Calculated properties

Compound	Theory	Remark	Result
hexagonal GaN(11-20) with a rhombohedral SrCN2(01-12) overlayer	r2SCAN+rVV10	-	work of interfacial separation 0.91 J/m^2; smallest cross-interface atomic separation 2.07 Å; interface dipole -1.80 eV
Ge(111) contacted by NbIr	r2SCAN with HSE06 band edges	this method failed its lab check	Schottky barrier height for electrons 0.57 eV; Schottky barrier height for holes 0.09 eV
PdBi2/1L-h-BN contact	r2SCAN+rVV10	-	ideal work of separation (unrelaxed) 0.283 J/m^2; interfacial spacing 3.702 Å; contact work function 3.823 eV; shift of the vacuum level caused by the 2D overlayer -0.334 eV
cubic LiBr(100)/hexagonal GaN(11-20) interface	r2SCAN+rVV10 with HSE06 band edges	-	VBO (film − the substrate) -1.31 eV; CBO (film − the substrate) 1.62 eV
film of crystalline Ti3Ir on ZrO2, interfacial oxygen 7 nm⁻²	r2SCAN with HSE06 band edges	a learned potential made the glass; doubtful	Schottky barrier height for holes 4.063 eV
cubic Ge(110)/cubic BeTe(110) interface	HSE	this method missed its lab check	CBO (film − the substrate) -0.72 eV
InP(110) contacted by MgAg	r²SCAN	-	interfacial energy σ 0.24 J/m^2
monoclinic MgMoO4(110) with a cubic Pt(100) overlayer	r2SCAN+rVV10	this method failed a lab check: work of separation	work of interfacial separation 0.77 J/m^2
Cr(110) on ZnF2(110)	r2SCAN+rVV10	this method failed a lab check: a work of adhesion's change between two substrates	work of separation (WoS) 1.21 J/m^2; W_ad (capped at 2γ_metal) 1.21 J/m^2; θ_c 128 degrees
B0.5Si0.5N1.17/SiGe gate stack	dielectric-dependent PBE0	a learned potential made the glass; this method failed its lab check	calculated insulator band gap 5.280 eV
film of largely disordered AlSc on ZrO2, interfacial oxygen 4.5 nm⁻²	r2SCAN with HSE06 band edges	a learned potential made the glass; doubtful	Schottky barrier height for holes 4.387 eV
AgC2N2H2S2Cl homobilayer	r2SCAN+rVV10	this method failed a lab check: normal stiffness	normal stiffness 43.7 GPa/nm
hexagonal Co(10-11) on monoclinic NiWO4(010)	r2SCAN+rVV10 with HSE06 band edges	this method failed a lab check: a barrier's change between two metals on one substrate	Schottky barrier height for electrons 0.84 eV; Schottky barrier height for holes 3.05 eV
c-BN(110) contacted by ScPd	r2SCAN with HSE06 band edges	this method failed its lab check	Schottky barrier height for electrons 2.91 eV; Schottky barrier height for holes 2.87 eV
hexagonal CdSe(0001)A with a hexagonal Ti2GaN(0001) overlayer	r2SCAN+rVV10	this method failed a lab check: work of separation	work of interfacial separation 2.71 J/m^2
N-terminated diamond(001) contacted by VNi2Ga	r²SCAN	-	interfacial energy σ 2.93 J/m^2